At the r²SCAN with half a core hole level, an O atom (neighbours Ga at 1.82 Å (which has 4 O), In at 2.14 Å (5 O), In at 2.20 Å (6 O)) in InGaZnO4 (amorphous, quench rate = 270 K/ps) (defect-free, melt-quenched sample 4, broadened by 1 eV, energy scale aligned to the experimental peak of ZnO) (remark: not checked against measurements; a learned potential made the glass) shows an O K-edge XAS peak cross-section (1st of 4 peaks) of 0.87 Mb, an O K-edge XAS peak cross-section (peak 2 of 4) of 0.83 Mb, an O K-edge XAS peak height (absolute cross section, 3rd of 4 peaks) of 1.01 Mb and an O K-edge absorption cross section at the 4th of 4 peaks of 0.46 Mb.

According to r²SCAN with half a core hole, an O atom (neighbours Zn at 1.95 Å (which has 4 O), Zn at 2.04 Å (4 O), In at 2.21 Å (5 O), In at 2.23 Å (6 O)) in amorphous indium-zinc oxide (1:1 In:Zn) (defect-free, melt-quenched sample 3, broadened by 1 eV, energy scale aligned to the experimental peak of ZnO) (remark: not checked against measurements; a learned potential made the glass) has an O K-edge XAS peak cross-section (1st of 3 peaks) of 1.07 Mb, an O K-edge XAS peak cross-section (peak 2 of 3) of 1.04 Mb and an O K-edge XAS peak height (absolute cross section, 3rd of 3 peaks) of 0.47 Mb.

According to LAK with a full core hole on r²SCAN geometries, an O atom (neighbours Ga at 1.89 Å (which has 4 O), Zn at 2.10 Å (4 O), In at 2.24 Å (6 O), In at 2.27 Å (6 O)) in amorphous In-Ga-Zn oxide (In:Ga:Zn = 5:1:3) (defect-free, quenched sample 3, 1 eV broadening, energy scale calibrated to ZnO's measured peak) (remark: not checked against measurements; a learned potential made the glass) has an O K-edge XAS peak cross-section (1st of 2 peaks) of 1.09 Mb and an O K-edge XAS peak cross-section (peak 2 of 2) of 0.83 Mb.

At the LAK with a full core hole on r²SCAN geometries level, an O atom (neighbours In at 2.05 Å (which has 4 O), In at 2.25 Å (6 O), In at 2.27 Å (6 O), Zn at 2.28 Å (4 O); 1.96 Å from the defect) at an O vacancy (charge +2; the missing O was bonded to 1 In and 3 Zn; nearest metals Zn at 1.9 Å, Zn at 2.1 Å, In at 2.2 Å, Zn at 2.5 Å and Zn at 3.6 Å) in amorphous oxide with a metal composition of In:Ga:Zn = 1:1:4 (convolved with a 1 eV broadening function, energies calibrated on the observed peak of ZnO) (remark: not checked against measurements; a learned potential made the glass) shows an O K-edge XAS peak cross-section (1st of 3 peaks) of 0.98 Mb, an O K-edge XAS peak cross-section (peak 2 of 3) of 0.88 Mb and an O K-edge XAS peak height (absolute cross section, 3rd of 3 peaks) of 0.60 Mb.

At the r²SCAN with half a core hole level, an O atom (neighbours Ga at 1.92 Å (which has 5 O), Zn at 1.96 Å (4 O), Zn at 1.97 Å (5 O), Zn at 2.09 Å (5 O)) in amorphous oxide with a metal composition of In:Ga:Zn = 1:3:6 (defect-free, melt-quenched sample 2, broadened by 1 eV, energy scale aligned to the experimental peak of ZnO) (remark: not checked against measurements; a learned potential made the glass) shows an O K-edge XAS peak cross-section (1st of 3 peaks) of 0.79 Mb, an O K-edge XAS peak cross-section (peak 2 of 3) of 1.16 Mb and an O K-edge XAS peak height (absolute cross section, 3rd of 3 peaks) of 0.67 Mb.

According to LAK with a full core hole on r²SCAN geometries, an O atom (neighbours Ga at 1.88 Å (which has 4 O), In at 2.17 Å (6 O), In at 2.24 Å (6 O), In at 2.38 Å (5 O)) in amorphous In-Ga-Zn oxide (In:Ga:Zn = 3:1:1) (defect-free, quenched sample 1, 1 eV broadening, energy scale calibrated to ZnO's measured peak) (remark: not checked against measurements; a learned potential made the glass) has an O K-edge XAS peak cross-section (1st of 3 peaks) of 1.48 Mb, an O K-edge XAS peak cross-section (peak 2 of 3) of 0.64 Mb and an O K-edge XAS peak height (absolute cross section, 3rd of 3 peaks) of 0.59 Mb.

At the r²SCAN with half a core hole level, an O atom (neighbours Ga at 1.87 Å (which has 4 O), Ga at 1.91 Å (4 O), Ga at 1.94 Å (4 O); 2.06 Å from the defect) at an O vacancy (charge +2; the missing O was bonded to 3 Ga; nearest metals Ga at 1.9 Å, Ga at 2.0 Å, Ga at 2.1 Å, Ga at 2.7 Å and Ga at 2.9 Å) in Ga2O3 in the amorphous state (convolved with a 1 eV broadening function, energies calibrated on the observed peak of ZnO) (remark: not checked against measurements; a learned potential made the glass) shows an O K-edge XAS peak cross-section (1st of 3 peaks) of 1.21 Mb, an O K-edge XAS peak cross-section (peak 2 of 3) of 1.00 Mb and an O K-edge XAS peak height (absolute cross section, 3rd of 3 peaks) of 0.46 Mb.

According to r²SCAN with a full core hole, an O atom (neighbours Ga at 1.95 Å (which has 5 O), In at 2.05 Å (5 O), In at 2.15 Å (6 O), In at 2.35 Å (4 O); 2.9 Å from the defect) at an O vacancy (charge 0; the missing O was bonded to 3 In and 1 Zn; nearest metals Zn at 1.6 Å, In at 1.9 Å, In at 2.5 Å, In at 2.9 Å and In at 3.1 Å) in amorphous oxide with a metal composition of In:Ga:Zn = 3:1:2 (convolved with a 1 eV broadening function, energies calibrated on the observed peak of ZnO) (remark: not checked against measurements; a learned potential made the glass; it may ionize in a larger cell) has an O K-edge XAS peak cross-section (1st of 4 peaks) of 0.85 Mb, an O K-edge XAS peak cross-section (peak 2 of 4) of 0.84 Mb, an O K-edge XAS peak height (absolute cross section, 3rd of 4 peaks) of 0.72 Mb and an O K-edge absorption cross section at the 4th of 4 peaks of 0.41 Mb.

At the r²SCAN with a full core hole level, an O atom (of a hydroxyl; neighbours Zn at 2.00 Å (which has 4 O), Zn at 2.06 Å (4 O), In at 2.26 Å (5 O); H at 1.000 Å; 1.0 Å from the defect) at interstitial H (charge +1; as a hydroxyl; nearest metals Zn at 2.5 Å, In at 2.5 Å, Ga at 2.5 Å, Zn at 2.6 Å and In at 2.7 Å) in amorphous In-Ga-Zn oxide (In:Ga:Zn = 1:3:2) (1 eV broadening, energy scale calibrated to ZnO's measured peak) (remark: not checked against measurements; a learned potential made the glass) shows an O K-edge XAS peak cross-section (1st of 3 peaks) of 0.71 Mb, an O K-edge XAS peak cross-section (peak 2 of 3) of 0.80 Mb and an O K-edge XAS peak height (absolute cross section, 3rd of 3 peaks) of 1.41 Mb.

At the r²SCAN with half a core hole level, an O atom (neighbours Ga at 1.96 Å (which has 5 O), In at 2.07 Å (5 O), In at 2.12 Å (6 O); 3.97 Å from the defect) at an O vacancy (charge 0; the missing O was bonded to 2 Ga and 1 Zn; nearest metals Zn at 1.6 Å, Ga at 1.6 Å, Ga at 1.6 Å, Ga at 3.1 Å and Ga at 3.3 Å) in amorphous In-Ga-Zn oxide (In:Ga:Zn = 1:2:1) (1 eV broadening, energy scale calibrated to ZnO's measured peak) (remark: not checked against measurements; a learned potential made the glass) shows an O K-edge XAS peak cross-section (1st of 4 peaks) of 0.94 Mb, an O K-edge XAS peak cross-section (peak 2 of 4) of 0.80 Mb, an O K-edge XAS peak height (absolute cross section, 3rd of 4 peaks) of 0.84 Mb and an O K-edge absorption cross section at the 4th of 4 peaks of 0.42 Mb.

At the r²SCAN with half a core hole level, an O atom (neighbours Ga at 2.00 Å (which has 5 O), In at 2.09 Å (5 O), In at 2.14 Å (6 O), In at 2.18 Å (5 O)) in amorphous indium-gallium oxide (3:1 In:Ga) (defect-free, melt-quenched sample 1, broadened by 1 eV, energy scale aligned to the experimental peak of ZnO) (remark: not checked against measurements; a learned potential made the glass) shows an O K-edge XAS peak cross-section (1st of 3 peaks) of 0.98 Mb, an O K-edge XAS peak cross-section (peak 2 of 3) of 0.75 Mb and an O K-edge XAS peak height (absolute cross section, 3rd of 3 peaks) of 0.97 Mb.

According to LAK with a full core hole on r²SCAN geometries, an O atom (neighbours Ga at 1.81 Å (which has 4 O), Zn at 1.93 Å (4 O), Zn at 1.98 Å (4 O)) in amorphous In-Ga-Zn oxide (In:Ga:Zn = 2:1:1) (defect-free, quenched sample 3, 1 eV broadening, energy scale calibrated to ZnO's measured peak) (remark: not checked against measurements; a learned potential made the glass) has an O K-edge XAS peak cross-section (1st of 3 peaks) of 1.01 Mb, an O K-edge XAS peak cross-section (peak 2 of 3) of 0.57 Mb and an O K-edge XAS peak height (absolute cross section, 3rd of 3 peaks) of 0.38 Mb.

According to r²SCAN with a full core hole, an O atom (neighbours In at 2.07 Å (which has 5 O), In at 2.12 Å (5 O), In at 2.16 Å (5 O); 2.6 Å from the defect) at an O vacancy (charge +2; the missing O was bonded to 3 In and 1 Zn; nearest metals Zn at 2.3 Å, In at 2.3 Å, In at 2.4 Å, In at 2.7 Å and Zn at 3.1 Å) in amorphous oxide with a metal composition of In:Ga:Zn = 10:1:1 (convolved with a 1 eV broadening function, energies calibrated on the observed peak of ZnO) (remark: not checked against measurements; a learned potential made the glass) has an O K-edge XAS peak cross-section (1st of 2 peaks) of 1.15 Mb and an O K-edge XAS peak cross-section (peak 2 of 2) of 0.66 Mb.

At the r²SCAN with a full core hole level, an O atom (neighbours Ga at 1.83 Å (which has 4 O), In at 2.05 Å (5 O), In at 2.19 Å (6 O); 2.9 Å from the defect) at an O vacancy (charge 0; the missing O was bonded to 3 In; nearest metals In at 1.7 Å, In at 1.9 Å, In at 2.6 Å, Ga at 3.4 Å and Ga at 3.5 Å) in amorphous indium-gallium oxide (1:1 In:Ga) (convolved with a 1 eV broadening function, energies calibrated on the observed peak of ZnO) (remark: not checked against measurements; a learned potential made the glass) shows an O K-edge XAS peak cross-section (1st of 3 peaks) of 1.05 Mb, an O K-edge XAS peak cross-section (peak 2 of 3) of 0.74 Mb and an O K-edge XAS peak height (absolute cross section, 3rd of 3 peaks) of 0.44 Mb.

According to r²SCAN with a full core hole, an O atom (neighbours Zn at 1.95 Å (which has 4 O), Ga at 1.99 Å (5 O), In at 2.10 Å (5 O)) in amorphous In-Ga-Zn oxide (In:Ga:Zn = 4:2:3) (defect-free, quenched sample 2, 1 eV broadening, energy scale calibrated to ZnO's measured peak) (remark: not checked against measurements; a learned potential made the glass) has an O K-edge XAS peak cross-section (1st of 4 peaks) of 0.97 Mb, an O K-edge XAS peak cross-section (peak 2 of 4) of 0.65 Mb, an O K-edge XAS peak height (absolute cross section, 3rd of 4 peaks) of 0.40 Mb and an O K-edge absorption cross section at the 4th of 4 peaks of 0.38 Mb.

According to r²SCAN with a full core hole, an O atom (neighbours Ga at 1.85 Å (which has 4 O), Zn at 1.91 Å (4 O), Zn at 2.05 Å (5 O), Zn at 2.08 Å (5 O)) in amorphous oxide with a metal composition of In:Ga:Zn = 2:1:2 (defect-free, melt-quenched sample 3, broadened by 1 eV, energy scale aligned to the experimental peak of ZnO) (remark: not checked against measurements; a learned potential made the glass) has an O K-edge XAS peak cross-section (1st of 2 peaks) of 1.65 Mb and an O K-edge XAS peak cross-section (peak 2 of 2) of 0.54 Mb.